| Compound | Space group | System | Method | Remark | Result | measured |
|---|---|---|---|---|---|---|
| Ti3Ta3Ru4Cu2 | P-3m1 | (10-10) face, thickness t = 7.6 Å | GGA-PBE | - | surface energy σ 2.3 J/m2 | - |
| AlVO4 | I-4m2 | (100) surface, 5.5 Å film | GGA-PBEsol | - | surface energy σ 0.8 J/m2 | - |
| TiNb2Co9 | Cmmm | - | WC | - | magnetization M 0.0 Bohr magnetons per atom | - |
| MgCu2 | Fd-3m | neutral Cu vacancy (VCu), supercell of 24 atoms, under magnesium-rich conditions | GGA-PBE | - | formation enthalpy 0.9 eV | - |
| Ge2Sb2Te5 | Cm | neutral Sb vacancy (VSb) (site 1 of 2), 36-site supercell | r²SCAN+rVV10 | - | calculated widest gap in the density of states around EF 0.219 eV; calculated ε(lowest unoccupied) − ε(highest occupied) 0.000 eV | undoped Ge2Sb2Te5 (hexagonal, P-3m1): optical gap 0.5 eV |
| Ga5AlN6 | P31m | (10-10) face, thickness t = 4.8 Å | r²SCAN | doubtful: it includes the strain energy of another functional's geometry | surface energy σ 2.0 J/m2 | - |
| CoAgCu | P3m1 | - | GGA-PBEsol | not the ground state | E_f 0.3 eV per atom | - |
| 2H-Si0.5Ge0.5 | - | (11-20) face, 7.9-Å-thick slab passivated with hydrogen | r²SCAN | - | nucleus-to-nucleus film thickness excluding hydrogen atoms 5.801 Å; minimum pair distance r_min (H atoms omitted) 2.382 Å | - |
| NbP | I41md | - | PET-OMat-S (machine-learned potential) | - | mean atomic volume 16 Å³ per atom | - |
| Ni2B | I4/mcm | (101) surface, 8.1 Å film | PBE+rVV10L | - | vacuum work function 4.9 eV | - |
| NdMn2Si2 | I4/mmm | (100) surface, 3.9 Å film | GGA-PBEsol | - | vacuum work function 3.9 eV | - |
| ordered Hf0.25Zr0.75Si2 | C222 | - | GGA-PBE | - | electronic density of states near the Fermi level (within about 0.4 eV) 0.343 states/eV per atom | - |